First-principles data

compound, space group, case, theory, lowest optical phonon at the zone centre (negative if imaginary) [cm⁻¹]
Hg₂Ge₂P₃Sb, C2, on the lattice of Hg2Ge2P3As, r2SCAN, 27.93